Compound  Case  Theory  Quadrupole coupling eQVzz/h of ¹¹⁵In [MHz]  Net spin on the atom (in its Voronoi cell) [electrons]
bixbyite In₂O₃  nearest-neighbor Al_In–Mo_In pair, charge +2, spin 1/2, on the In site with 6 O at a mean 2.18 Å and the In site with 6 O at a mean 2.19 Å, about C1 symmetry, nucleus: In with 6 O at 2.11 to 2.27 Å, 3.34 Å from the atom with the most spin  PBEsol on HSE06 geometries  132  0.018